According to binary-encounter-Bethe (BEB) theory on G0W0 levels//ωB97X-D3(BJ), gaseous SeO2F (name: fluorodioxoselenium) (remark: not checked against measurements) has a total ionisation cross section σ$_{ion}$ for 200 eV electrons of 6.32 Å², a total ionisation cross section σ$_{ion}$ for 500 eV electrons of 4.00 Å² and a total ionisation cross section σ$_{ion}$ for 1000 eV electrons of 2.50 Å².